Calculated properties

glassy InGaZnO4, H atom (neighbours Ga at 1.83 Å (which has 5 O), In at 1.88 Å (4 O); nearest O at 2.54 and 2.57 Å) at interstitial H (charge -1; as H on metal; nearest metals Ga at 1.8 Å, In at 1.9 Å, Ga at 2.7 Å, Zn at 3.0 Å and In at 3.1 Å) by LAK on r2SCAN geometries (remark: such values missed their lab check, which had only other elements; a learned potential made the glass; usually not the lowest form at this charge) => NQCC C_Q for ²H 0.057 MHz, asymmetry η_Q of the quadrupole coupling tensor 0.29
amorphous In-Ga-Zn oxide (In:Ga:Zn = 1:2:1), H atom (neighbours Ga at 1.56 Å (which has 3 O), In at 2.22 Å (4 O); nearest O at 2.48 and 2.73 Å) at an O vacancy holding one H (charge -1; as H on metal; the missing O was bonded to 1 In, 1 Ga and 1 Zn; nearest metals Ga at 1.7 Å, In at 2.1 Å, Zn at 2.5 Å, Ga at 2.9 Å and Ga at 3.1 Å) by LAK on r2SCAN geometries (remark: such values missed their lab check, which had only other elements; a learned potential made the glass; it may ionize in a larger cell; metals trap two of the electrons, and in HSE06 such forms are almost never as stable as charge +1) => NQCC C_Q for ²H 0.075 MHz, asymmetry η_Q of the quadrupole coupling tensor 0.16